DFT results

Crystal	Case	Functional	Vacuum-aligned highest occupied eigenvalue of the initial slab [eV]	Position of the initial slab's lowest empty electronic state relative to E$_{vac}$ [eV]	Outward dipole moment of the cell at the transition state relative to the unreacted surface [e Å]
hydroxylated α-cristobalite SiO$_2$(101) (single silanols, 4.9 OH/nm²)	reaction O-GaMe2* + O → O-GaMe(CH2)* + OH (hydrogen abstraction by a radical; following O-H* + GaMe3 → O-GaMe2* + CH4; the grafted Ga is bonded to one O and one OH of the surface), 1.63 nm² supercell	r2SCAN+rVV10	-6.75	-1.49	-0.01